Simulation summary

InCo (10-11) (No. 191), d_slab = 10.4 Å
functional: r²SCAN+rVV10
remark: doubtful: it includes the strain energy of another functional's geometry
surface energy γ: 1.56 J m⁻²